First-principles data

## bare anatase TiO2(101), surface Ti atom (bonded to 5 O, and to F of the adsorbate; 0.6 Å below the adsorbate-free surface's top heavy atom) beside reacted SiF4 (split into F3Si (on O and Ti) and F (on Ti)), coverage 0.86 per nm²
r2SCAN ΔSCF on r2SCAN+rVV10 geometries results
remark: its lab check passed, but had no case like this; its calibration, in a metal, may not carry over; other products may be lower; less sure, as electrons probably drifted into a level that the hole pulls down; less sure for a transition metal in a compound
Ti 2p3/2 core ionization energy (relative to the vacuum level of the surface with no adsorbate, calibrated using one experimental peak): 463.90 eV